DFT results

At the r2SCAN+rVV10 level, Bi3 La1 Ti1 [Pbcm] shows an EFG Vzz (La) of -4.13 ×10²¹ V/m², an EFG asymmetry parameter η at the La site of 0.68, a magnitude of e²qQ/h at the La site of 20.6 MHz, a highest pure quadrupole resonance frequency of lanthanum of 4.20 MHz, an EFG Vzz (Ti) of -3.31 ×10²¹ V/m² and an EFG asymmetry parameter η at the Ti site of 0.21.

According to r2SCAN meta-GGA, Li1 Mg1 Tl1 [P63/mmc] has a maximum ρλ over the transport axes of 12.5 ×10⁻¹⁶ Ω m².

At the r2SCAN meta-GGA level, 2-MnP4 [P-1] shows an energy above the convex hull of 9 meV atom⁻¹, an energy of cohesion of 3.69 eV per atom and a mass density of 4.09 g/cm³. When it is measured, the density is 4.065 g/cm³ (triclinic 2-layer (2L), 298 K, X-ray density).

At the r2SCAN meta-GGA level, Ag1 Ba2 Sr1 [Cmcm] shows an ωp of 2.07 eV, a r.m.s. Fermi speed of 2.82 ×10⁵ m/s, a bulk resistivity × electron mean free path of 34.6 ×10⁻¹⁶ Ω m², a min. plasma freq. of 2.01 eV, a max. plasma freq. of 2.17 eV and a ρλ along the most favorable axis of 29.6 ×10⁻¹⁶ Ω m².